Calculated properties

- Cd₂SnO₄ (cadmium stannate) [C2/m]: HISS (remark: doubtful: it includes the strain energy of another functional's geometry) energy relative to the Pbam phase 78.61 meV per atom